Simulation summary

We ran HSE06 on r2SCAN geometries on the nearest metal to an H on metal at an O vacancy holding two H (charge 0) in a-In-Ga-O (cation ratio In:Ga = 2:1) (remark: such values missed their lab check; a learned potential made the glass; some sites aren't minima in HSE06; some sites include a lasting rearrangement of the glass) and found that its absolute ⁷¹Ga C_Q (mean of 9 sites where that metal is Ga) is 19.0 MHz, its smallest magnitude of the ⁷¹Ga quadrupole coupling constant C_Q over 9 sites where the metal is Ga is 7.1 MHz, its ⁷¹Ga nuclear quadrupole coupling constant C_Q (largest absolute value, 9 sites with Ga in that position) is 36.2 MHz, its std. dev. (1σ) of abs(C_Q) for ⁷¹Ga over 9 sites where the atom is Ga is 9.1 MHz, its average absolute ⁷¹Ga C_Q of the 5 Ga sites with 3 O bonds and 1 H bonds is 18.4 MHz and its average absolute ⁷¹Ga C_Q of the 4 Ga sites with 4 O bonds and 1 H bonds is 19.8 MHz.
We ran HSE06 on r2SCAN geometries on the nearest metal to an H on metal at an O vacancy holding one H (charge -1; with two electrons trapped on metals) in a-Ga-Zn-O (cation ratio Ga:Zn = 2:1) (remark: such values missed their lab check; a learned potential made the glass; some sites may ionize in a larger cell; some sites include a lasting rearrangement of the glass) and found that its absolute ⁷¹Ga C_Q (mean of 20 sites where that metal is Ga) is 20.9 MHz, its smallest magnitude of the ⁷¹Ga quadrupole coupling constant C_Q over 20 sites where the metal is Ga is 7.8 MHz, its ⁷¹Ga nuclear quadrupole coupling constant C_Q (largest absolute value, 20 sites with Ga in that position) is 40.4 MHz, its std. dev. (1σ) of abs(C_Q) for ⁷¹Ga over 20 sites where the atom is Ga is 8.5 MHz, its average absolute ⁷¹Ga C_Q of the 11 Ga sites with 3 O bonds and 1 H bonds is 21.7 MHz and its average absolute ⁷¹Ga C_Q of the 9 Ga sites with 4 O bonds and 1 H bonds is 20.0 MHz.
When a metal with a share of the trapped electrons at an O vacancy (charge 0) in amorphous In-Ga-Zn oxide (In:Ga:Zn = 10:1:1) is calculated with r²SCAN (remark: such values missed their lab check; a learned potential made the glass; some sites may ionize in a larger cell; some sites aren't minima in HSE06; some sites include a lasting rearrangement of the glass), the absolute ⁷¹Ga C_Q (mean of 7 sites where that metal is Ga) is 14.3 MHz, the smallest magnitude of the ⁷¹Ga quadrupole coupling constant C_Q over 7 sites where the metal is Ga is 8.2 MHz, the ⁷¹Ga nuclear quadrupole coupling constant C_Q (largest absolute value, 7 sites with Ga in that position) is 18.7 MHz and the std. dev. (1σ) of abs(C_Q) for ⁷¹Ga over 7 sites where the atom is Ga is 4.0 MHz.
When the metal atom (of those within 4 Å) whose 1s level changes most at an O vacancy (charge +2) in a-InGaZnO4 (cooling rate 3 K/ps) is calculated with r²SCAN (remark: such values missed their lab check; a learned potential made the glass; some sites aren't minima in HSE06; most sites include a lasting rearrangement of the glass), the absolute ⁷¹Ga C_Q (mean of 11 sites where that metal is Ga) is 39.1 MHz, the smallest magnitude of the ⁷¹Ga quadrupole coupling constant C_Q over 11 sites where the metal is Ga is 10.5 MHz, the ⁷¹Ga nuclear quadrupole coupling constant C_Q (largest absolute value, 11 sites with Ga in that position) is 65.8 MHz, the std. dev. (1σ) of abs(C_Q) for ⁷¹Ga over 11 sites where the atom is Ga is 20.1 MHz, the average magnitude of ⁷¹Ga C_Q in GaO_3 environments (4 sites) is 62.8 MHz and the average magnitude of ⁷¹Ga C_Q in GaO_4 environments (5 sites) is 24.7 MHz.
We ran LAK on r2SCAN geometries on the nearest metal to an H on metal at an O vacancy holding two H (charge +2) in amorphous Ga2O3 (remark: such values missed their lab check; a learned potential made the glass) and found that its absolute ⁷¹Ga C_Q (mean of 8 sites where that metal is Ga) is 16.4 MHz, its smallest magnitude of the ⁷¹Ga quadrupole coupling constant C_Q over 8 sites where the metal is Ga is 10.7 MHz, its ⁷¹Ga nuclear quadrupole coupling constant C_Q (largest absolute value, 8 sites with Ga in that position) is 27.7 MHz, its std. dev. (1σ) of abs(C_Q) for ⁷¹Ga over 8 sites where the atom is Ga is 5.8 MHz, its average absolute ⁷¹Ga C_Q of the 4 Ga sites with 3 O bonds and 1 H bonds is 18.8 MHz and its average absolute ⁷¹Ga C_Q of the 4 Ga sites with 4 O bonds and 1 H bonds is 13.9 MHz.
When the nearest metal to an H on metal at an O vacancy holding two H (charge +2) in a-In-Ga-O (cation ratio In:Ga = 1:5) is calculated with LAK on r2SCAN geometries (remark: such values missed their lab check; a learned potential made the glass; some sites include a lasting rearrangement of the glass), the absolute ⁷¹Ga C_Q (mean of 9 sites where that metal is Ga) is 20.8 MHz, the smallest magnitude of the ⁷¹Ga quadrupole coupling constant C_Q over 9 sites where the metal is Ga is 6.8 MHz, the ⁷¹Ga nuclear quadrupole coupling constant C_Q (largest absolute value, 9 sites with Ga in that position) is 39.8 MHz, the std. dev. (1σ) of abs(C_Q) for ⁷¹Ga over 9 sites where the atom is Ga is 9.8 MHz, the average absolute ⁷¹Ga C_Q of the 4 Ga sites with 3 O bonds and 1 H bonds is 14.7 MHz and the average absolute ⁷¹Ga C_Q of the 5 Ga sites with 4 O bonds and 1 H bonds is 25.7 MHz.